Computed values

Formula & Symmetry & System & Method & Result \\
\hline
Pt7Ni & P2/m, #10 & -1% isotropic strain within the (001) plane & DFT-PBEsol & atomic volume 14.4 A^3/atom \\
LiPt2Sn & P63/mmc, #194 & +1.5% isotropic strain within the (0001) plane & MACE-MPA-0 (machine-learned potential) & atomic volume 18.4 A^3/atom \\
Ta2CrN3 & P-62m, #189 & - & DFT (LDA) & net magnetic moment μ 0.24 μ_B/atom \\
CdZn2Se3 & P63mc, #186 & - & MACE-MPA-0+D3(BJ) (machine-learned potential) & E − E(P3m1 order, 33% unlike pairs) -0.132 meV atom⁻¹ \\